{"formula": "IrO2 (100)/cubic La2O3 (110)", "xc": "r2SCAN+rVV10", "remark": "this method failed a lab check: work of separation", "interfacial work of separation [J/m^2]": 1.57}